DFT results

1. Zn$_{5}$Cu$_{2}$Sc (Immm): DFT-r2SCAN lightness in the CIE L*a*b* color space 82, CIELAB a* 3, colour coordinate b* 1, CIELAB chroma C* 4
2. Pt$_{3}$Ni$_{2}$Ta$_{3}$ (Immm): DFT-r2SCAN N_5d(E$_{F}$) of Ta in states/(eV·Ta atom) 0.93, N_3d(E$_{F}$) of Ni in states/(eV·Ni atom) 0.90, N_5d(E$_{F}$) of Pt in states/(eV·Pt atom) 0.35
3. In$_{5}$IrCe (P4/mmm): DFT-r2SCAN distance between the nearest iridium and indium atoms 2.77 Å, nearest-neighbour In–In distance 2.94 Å, distance between the nearest cerium and indium atoms 3.28 Å
4. ScCoBa$_{3}$O$_{6}$ (R$\bar{3}$c): r2SCAN+U shifted to the HSE06 gap n$_{∞}$ 2.06, high-frequency dielectric constant ε$_{∞}$ 4.24, n at 589 nm 2.11, optical birefringence (λ → ∞) 0.090, double refraction for 589 nm light 0.104, Abbe's number 29